Computed values

| Compound | System | Theory | Remark | Result |
|---|---|---|---|---|
| a-SiO2 (4.1 OH/nm²) | reaction O-H* + SiMe3(NHSiMe3) → O-SiMe2(NHSiMe3)* + CH4 (first ligand exchange), simulation box cross-sectional area: 1.45 nm2 | r2SCAN+rVV10 | one patch of a glass that a learned potential made | highest occupied level of the slab (before the step, relative to vacuum) -8.14 eV; lowest unoccupied level of the slab (before the step, relative to vacuum) -1.94 eV; highest occupied level of the slab (after the step, with any gaseous product gone, relative to vacuum) -6.28 eV; lowest unoccupied level of the slab (after the step, with any gaseous product gone, relative to vacuum) -1.64 eV |
| gas-phase bond fission of BF2Br yielding BF2 + Br | - | PBE0-D3(BJ)//ωB97X-D3(BJ) | not checked against measurements | bond dissociation energy at 0 K 4.35 eV |
| a free-standing (010) film of 7 cation layers cut from θ (C2/m) Al2O3 | indexed on a 11.8 × 2.9 × 5.6 Å cell, bare | r2SCAN+rVV10 | not checked against measurements; it may have no barrier to the lower form; only metastable | surface stress along the cell's 5.61 Å edge (positive if tensile) -0.77 N/m; surface stress perpendicular to the cell's 5.61 Å edge (positive if tensile) -0.51 N/m; magnitude of the shear surface stress along the cell's 5.61 Å edge 0.30 N/m |
| the aqueous cleavage of the Si-C bond of Si(OH)F2-CH3 (a cluster model of a low-k organosilicate) by acid hydrolysis with H3O⁺ | 3 further explicit waters, etchant at 1 mol/L, an alternative to the lowest path found, associative path | PBE0-D3(BJ)/SMD//B3LYP-D4 | this method missed its lab check; probably too high, as the hydronium must stay beside the bond | Gibbs energy barrier at 25 °C (largest rise from the reactants or any minimum reached first) 187.3 kJ/mol |
| CH3CCHC(CH3)O* → CH3CCHCCH3* + O* on Co/Si-terminated CoSi(100) | - | rev-vdW-DF2 | - | C-O distance in the transition state (breaking bond) 2.10 Å; magnitude of the transition state's imaginary frequency (rigid slab) 215 cm-1; net Bader charge on the adsorbate in the transition state -2.06 e; zero-point correction to the forward barrier -0.04 eV |
| the gas-phase dissociation Zn(CH2SiMe3)Cl⁻ → ZnCl + CH2SiMe3⁻ | - | ωB97M-V//ωB97X-D3(BJ) | not checked against measurements | dissociation energy at 0 K 2.77 eV |
| isolated neutral C–Cr atom pair | lowest-lying state found, unrestricted orbitals | scalar-relativistic r2SCAN | spin-contaminated, so the true ground state's may differ | net number of unpaired spins (0.9 Å apart) 2; net number of unpaired spins (1.4 Å apart) 2 |
| surface reaction Ru(C2H5)Cl(CO)3(ads) + H(ads) → RuCl(CO)3(ads) + C2H6(ads) on Ru(0001) | - | rev-vdW-DF2 | this method missed its lab check; a ligand is bound by another atom than usual | activation barrier from the separately adsorbed reactants 1.18 eV |
| non-crystalline In2O3 | O atom (bonded to 4 In at 2.06 to 2.45 Å) (the higher in coupling of 2 such), quenched sample no. 2, free of defects | r2SCAN with semicore states | such values missed their lab check; a learned potential made the glass | quadrupole coupling C_Q of ¹⁷O 2.94 MHz |
| O-site F dopant in low-density a-InGaZnO4 (5.53 g/cc) | charge -1, as a fluoride ion, with two electrons trapped near it, with F bonded to Ga at 1.95 Å, Zn at 2.06 Å, In at 2.65 Å | r2SCAN | a learned potential made the glass; in a larger cell the conduction band may take its electrons | highest harmonic wavenumber of the defect's atoms, with the host held 409 cm-1; Bader charge of that F -0.81 e |
| lone rhodium adatom at a B step on Rh(111) whose edge has cobalt in every second site | - | transition-state theory on RPBE with PBEsol's prefactor | the same calculation in r2SCAN+rVV10 missed its lab check on barriers; the added element's arrangement is assumed; the prefactor is assumed, and may be tenfold off | rate per path of descending the step by exchange (25 °C) 3.6e+09 s⁻¹; rate per path of descending the step by exchange (100 °C) 1.3e+10 s⁻¹; rate per path of descending the step by exchange (250 °C) 5.7e+10 s⁻¹ |
| S substituting for Ru at the coincidence interface of RuAl(110) with Ti-terminated TiN(111) | one solute atom per 1.64 nm², matched at 13:21 surface cells, rotated by 11.3°, TiN strained by 1.7% and -1.2% | PBEsol | the same calculation in r2SCAN missed its lab check; an idealized interface, with no sites tried inside the TiN; the conductor would break within itself first | Rice-Wang change in the work of separation per solute atom (negative if embrittling) (solute on the RuAl fracture surface) -1.20 eV |